At the HSE06@PBE level, tin(IV) sulfide (Fd-3m) shows a calculated VBM–CBM gap of 1.94 eV. When SnS2 (P-3m1) is measured, the band gap is 2.31 eV.
According to PBEsol, In3AlP2As2 (Cm) (biaxial ε∥ = +1.5%, (100) plane) has a calculated VBM–CBM gap of 0.47 eV.
At the HSE06@PBE level, BiSbSeTe2 (Cm) (+4.5% biaxial strain in the (001) plane, other dimensions held) shows a calculated VBM–CBM gap of 0.74 eV.
At the rev-vdW-DF2 level, a sheet of SnGeS2 (on the lattice of SnGeSe2) shows a calculated VBM–CBM gap of 1.58 eV.